Compound & Space group & Method & Result \\
\hline
cubic Mg4Hg3Pb & Im-3m, #229 & PBEsol & logarithmically averaged phonon energy ħω_log 6.6 meV; clean-limit London penetration depth 30 nm; clean-limit coherence length 812 nm; Fermi-surface variation of the superconducting energy gap Δ 25 %; λ⟨ω²⟩ 75 meV² \\
cubic ThBi & Fm-3m, #225 & PBEsol & logarithmically averaged phonon energy ħω_log 6.9 meV; λ⟨ω²⟩ 32 meV² \\
LiScIrGa & F-43m & PBEsol & logarithmically averaged phonon energy ħω_log 15.1 meV; clean-limit London penetration depth 51 nm; clean-limit coherence length 233 nm; Fermi-surface variation of the superconducting energy gap Δ 12 %; λ⟨ω²⟩ 242 meV² \\
orthorhombic WOsBe & Ima2, #46 & PBEsol & logarithmically averaged phonon energy ħω_log 19.0 meV; clean-limit London penetration depth 50 nm; clean-limit coherence length 193 nm; Fermi-surface variation of the superconducting energy gap Δ 40 %; λ⟨ω²⟩ 356 meV² \\
rhombohedral Tc2Pt & R-3m, #166 & PBEsol & logarithmically averaged phonon energy ħω_log 20.5 meV; clean-limit London penetration depth 35 nm; clean-limit coherence length 2812 nm; λ⟨ω²⟩ 190 meV² \\
LaTh2 & P4/nmm & PBEsol & logarithmically averaged phonon energy ħω_log 8.3 meV; clean-limit London penetration depth 51 nm; clean-limit coherence length 161 nm; Fermi-surface variation of the superconducting energy gap Δ 23 %; λ⟨ω²⟩ 57 meV² \\
hexagonal NbBeSi & P63/mmc, #194 & PBEsol & logarithmically averaged phonon energy ħω_log 22.4 meV; clean-limit London penetration depth 45 nm; clean-limit coherence length 1682 nm; λ⟨ω²⟩ 369 meV² \\
tetragonal Pt5AlP & P4/mmm, #123 & PBEsol & logarithmically averaged phonon energy ħω_log 10.4 meV; λ⟨ω²⟩ 42 meV² \\